DFT results

Q: What does GGA-PBE give for FeCoB₂ [Pmn2₁] (-0.75% biaxial strain in the (001) plane)?
A: The longest distance from B to its first shell of neighbours is 1.804 Å and the strain normal to the (001) plane is 0.646 %.

Task: estimate the GGA-PBE result for m-Ni₄B₃ (+2% biaxial strain in the (100) plane).
Answer: longest distance from B to its first shell of neighbours 2.128 Å and strain normal to the (100) plane -1.395 %

Task: estimate the GGA-PBEsol result for Fe₃NiB₄ [Pmn2₁] (+2.25% biaxial strain in the (100) plane).
Answer: longest distance from B to its first shell of neighbours 1.786 Å and strain normal to the (100) plane -2.144 %

Q: What does LDA give for CoB [Pnma] (+0.8% biaxial strain in the (001) plane)?
A: The longest distance from B to its first shell of neighbours is 2.125 Å and the strain normal to the (001) plane is -0.671 %.